Compound	Case	Theory	Remark	Polymorph energy of the bulk from which the slab was cut, measured from the monoclinic (P21/c) bulk [meV per cation]
freestanding (111)-oriented cubic Fm-3m HfO2 thin film with a thickness of 5 cation layers	in-plane lattice relaxed, with areas as cut, bare, held to its symmetry	LDA on r2SCAN+rVV10 geometries	not checked against measurements	166.0
isolated slab with 3 metal-atom layers built from bulk ferroelectric Pca21 Hf0.5Zr0.5O2 in the (110) orientation	polar axis along c, alternating Hf and Zr planes, clean surfaces	PBEsol on r2SCAN+rVV10 geometries	not checked against measurements	55.8
a free-standing (001) film of 6 cation layers cut from polar orthorhombic (Pca21) ZrO2	polar axis c, with 2 × (O added as a peroxide) on each face per 27 Å² cell, faces named by its polarization as cut	r2SCAN+rVV10	not checked against measurements	34.8